Computed values

rutile SnO2 (P42/mnm), Zn on Sn's site, charge 0, spin 1, about C2v symmetry, nucleus: Sn with 6 O at 1.99 to 2.16 Å, 2.16 Å from the atom with the most spin, mean of 2 alike | HSE (remark: a lower, rearranged state exists; the isotropic part lacks core polarization) | isotropic ¹¹⁹Sn hyperfine coupling a: 62.1 MHz | axial ¹¹⁹Sn hyperfine coupling b (A∥ = a + 2b): 3.18 MHz